aqueous deprotonation with ligand loss [La(SO4)(H2O)8]⁺ → [La(SO4)(OH)(H2O)6] + H2O + H⁺, ligand, in any protonation state: sulfate
functional: ωB97M-V/SMD//B3LYP-D4 with no outer waters and a literature proton hydration energy
remark: this method missed its lab check; the method's mean absolute error on like measurements is 4.1 log units
−log₁₀ Ka (T = 25 °C): 11.1
standard reaction Gibbs energy at 25 °C: 63.2 kJ/mol